Calculated properties

magnesium niobium nitride Mg2NbN3 [I4/m, #87] / r2SCAN / formation energy -1.1 eV/atom
manganese tungsten oxide Mn2WO7 [P2_1/c, #14] / r2SCAN+U+rVV10 / density 6.47 g/cm³ / energy above competing phases 46 meV/atom
bismuth gallium oxide BiGaO3 [P3_1, #144] / r2SCAN / net magnetic moment 0.0 μB/atom
As6Ge4SnTeZn4 [F-43m, #216] / r2SCAN / volume 24 Å³/atom
strontium iridium oxide SrIr2O5 [Cmcm, #63] / r2SCAN / volume 13 Å³/atom
ZrTaCo2 intermetallic [Pmmn, #59], (001) surface plane, NM calculation / PBEsol / surface energy 1.7 J/m2
ZnIn2SiN4 [P-42m] / r2SCAN / formation energy -0.4 eV/atom
silver ruthenium tantalum oxide AgRuTaO5 [Pc, #7] / r2SCAN / volume 12 Å³/atom